DFT results

Ag2HgGeSe4 (space group I-42m) by r2SCAN+rVV10 -> total magnetic moment per atom 0.00 μB per atom
RbCaAs (space group P4/nmm) by DFT (r2SCAN) -> bulk elastic modulus 23 GPa
InSiS3 (space group R-3) by the study of doping limits (r2SCAN+rVV10, against HSE06's band edges) -> p-type doping limit above the VBM 0.73 eV, n-type Fermi-level limit below EC -0.15 eV
KSbTeO6(0001) slab (space group P-31c) by DFT (r2SCAN) -> γ_surf 0.36 J m-2
La2Ni2In (space group P4/mbm) by r2SCAN+rVV10 -> heat of formation -0.43 eV/atom
HoRuSi2(111) slab (space group P21/m) by DFT (r2SCAN) -> E_vac − EF 4.29 eV
HfTaB2 (space group Amm2) by DFT (r2SCAN) -> theoretical density 13.19 g/cm^3, energy relative to the most stable decomposition products 10 meV atom⁻¹, E_coh 7.51 eV/atom, DOS at EF 0.30 per eV per atom
TiMo8 (space group I4/mmm) by DFT (r2SCAN) -> heat of formation -0.08 eV/atom
CsAgZrTe3 (space group Cmcm) by hybrid DFT (HSE06) -> computed Eg (direct) 0.26 eV, computed energy gap including spin-orbit interaction 0.06 eV
Pd3S2 (space group R32) by DFT (r2SCAN) -> theoretical density 7.41 g/cm^3, energy relative to the most stable decomposition products 116 meV atom⁻¹, E_coh 3.90 eV/atom, DOS at EF 0.36 per eV per atom
BiSbTe2 (space group P3m1) by r2SCAN+rVV10 -> computed energy gap 0.00 eV
Sc4CoNi2 (space group I4/mmm) by DFT (r2SCAN) -> total magnetic moment per atom 0.24 μB per atom
NdCoSi2(111) slab (space group Cmcm), no spin by DFT (r2SCAN) -> γ_surf 1.52 J m-2
TlAuO2 (space group R-3m) by DFT (r2SCAN) -> V/N 16.3 Å³ per atom
Zr4GaC2 (space group P63/mmc) by DFT (r2SCAN) -> shear modulus of elasticity 80 GPa, Young's modulus of elasticity 200 GPa
FeGa2F9 (space group P-3m1) by HSEsol -> total magnetic moment per atom 0.00 μB per atom
Fe2TiAl(100) slab (space group Fm-3m) by RPBE -> hydrogen adsorption energy calculated with the RPBE functional -0.49 eV
Mn5Co6Si(001) slab (space group Immm) by DFT (r2SCAN) -> γ_surf 2.33 J m-2
CuTaO3 (space group C2/m) by HSE06 with spin-orbit coupling where it matters, at 300 K -> density of states effective mass for electrons mde with the HSE06 hybrid functional 9.10 m_0
K2PtAs2 (space group Cmcm) by r2SCANh -> computed energy gap 1.07 eV
Y31RhAg32 (space group Im-3m) by DFT-LDA -> total magnetic moment per atom 0.00 μB per atom
ScAuGe(0001) slab (space group P63mc) by DFT (PBEsol) -> γ_surf 1.36 J m-2
AuSeO3 (space group P-1) by DFT (r2SCAN) -> V/N 16.3 Å³ per atom
TaFe2B2 (space group I4/mmm) by DFT (r2SCAN) -> shear modulus of elasticity 154 GPa, Young's modulus of elasticity 381 GPa
Cu2CN2 (space group I4/mmm) by DFT (r2SCAN) -> computed energy gap 0.38 eV
BiTiNbO6 (space group Pna21) by DD-r2SCANH with spin-orbit coupling -> computed energy gap 3.81 eV
RaMn23F48 (space group P1) by r2SCAN+U -> highest magnetic moment on any atom 4.30 Bohr magnetons, magnetization 0.06 T, energy gain of the FM state over the most stable alternative spin configuration -16.8 meV per magnetic atom
VZn6 (space group R-3) by r2SCAN+rVV10 -> shear modulus of elasticity 41 GPa, Young's modulus of elasticity 108 GPa
Ba2Zn3Si(110) slab (space group Fmmm) by DFT (r2SCAN) -> E_vac − EF 2.34 eV
Zr5Sn4 (space group P63/mcm) by r2SCAN+rVV10 -> heat of formation -0.69 eV/atom
Sc35FeSb18P18 (space group P3m1) by DFT (PBEsol) -> theoretical density 4.84 g/cm^3, energy relative to the most stable decomposition products 41 meV atom⁻¹, DOS at EF 0.47 per eV per atom
InTi5N4 (space group P63/mmc) by DFT (r2SCAN) -> shear modulus of elasticity 141 GPa, Young's modulus of elasticity 347 GPa